DFT results

Within MACE-MPA-0 (machine-learned potential), Cu3Ni2Co in Pmmm, No. 47 (-3% [010] uniaxial strain) is found to have a volume of 11.4 Å³ per atom.

WVO4 in I-4m2, No. 119 was studied in DFT (r2SCAN), where its mean distance to the nearest neighbour equals 1.935 Å, its lattice constant a equals 3.870 Å, its lattice constant c equals 8.265 Å and its mean distance from the V site to its 6 nearest neighbours equals 1.974 Å.

Within DFT (PBEsol), CoMnSrAs2 in I-4m2, No. 119 ((001) in-plane biaxial strain of -1.6%) (remark: doubtful) is found to have an energy relative to the unstrained cell of 2.052 meV/atom.

Cu3Au-type SnPt3 (8 GPa) was studied in DFT (r2SCAN), where its density of states within about 0.2 eV of the Fermi level equals 0.267 states/eV per atom and its mean Fermi velocity equals 3.328 10⁵ m/s.

Within DFT (PBE), Al2Co2Ti3 in C2/m, No. 12 is found to have a density of states within about 0.2 eV of the Fermi level of 0.868 states/eV per atom.

YGe2NbO8 in I-4, No. 82 was studied in DFT (r2SCAN) (remark: doubtful: it includes the strain energy of another functional's geometry), where its formation energy equals -2.55 eV per atom.

Within PET-OMat-S (machine-learned potential), PdCoPt3Ni3 in Pmm2 is found to have a lowest optical phonon at the zone centre (negative if imaginary) of 82.12 cm⁻¹.

Within r2SCAN+D3(BJ), Mo4Se5S3 in Cm, No. 8 is found to have a shortest distance from Mo to its first shell of neighbours of 2.399 Å and a longest distance from Mo to its first shell of neighbours of 2.529 Å.

Within DFT (PBEsol), ScGaO3 in R32, No. 155 is found to have a formation energy of -2.75 eV per atom.

Pb2RbCsI6 in P4/mmm, No. 123 was studied in MACE-MPA-0+D3(BJ) (machine-learned potential) (remark: without LO-TO splitting), where its highest zone-center phonon equals 130 cm⁻¹.

Within rev-vdW-DF2, Ti2ZrHfSe8 in P3m1, No. 156 is found to have a volume of 23.2 Å³ per atom.

BiTlS2 in R-3m, No. 166 (uniaxial [11-20] strain of -3.6%, laterally clamped) was studied in PET-OMat-S (machine-learned potential), where its lowest optical phonon at the zone centre (negative if imaginary) equals 37.25 cm⁻¹.